Simulation summary

| formula | symmetry | method | lowest zone-center optical phonon frequency (negative if imaginary) [cm⁻¹] |
|---|---|---|---|
| Al3SbAs2 | Imm2 | DFT-PBEsol | 71.63 |